- SnGe2Si2 in Cm, -3% biaxial strain in the (100) plane: GGA-PBEsol strain energy 21.74 meV atom⁻¹, half-trace of the in-plane stress tensor (compression negative) -4.901 GPa
- trigonal dititanium carbide in R-3m, biaxially strained by -1% in the (10-10) plane: MACE-MPA-0 (machine-learned potential) volume per atom 13.0 Å3/atom
- tetragonal B2SiV5 in I4/mcm: LDA density of states N(E) averaged over approximately EF ± 0.4 eV 0.464 states/eV per atom
- orthorhombic strontium calcium zirconium oxide SrCaZr2O6 in Imm2: rigid-ion Morse (force field) bulk modulus K 174 GPa
- Ca2Hg3Si in R-3m: GGA-PBE (remark: doubtful: the k-mesh, or the interpolation on it, may be too coarse) density of states N(E) averaged over approximately EF ± 0.2 eV 0.508 states/eV per atom
- ScInCS in P3m1: LDA volume per atom 19.5 Å3/atom
- tetragonal S2ScSi2V in P4mm: GGA-PBE theoretical energy gap 0.00 eV
- cubic intermetallic OsRhAl2 in Fm-3m: r²SCAN density of states N(E) averaged over approximately EF ± 0.2 eV 0.268 states/eV per atom, mean Fermi speed 9.268 10⁵ m/s, Voigt–Reuss–Hill shear modulus 137.3 GPa, modulus of elasticity (Hill average) 344.6 GPa, elastic tensor component C11 415.9 GPa, elastic tensor component C12 143.5 GPa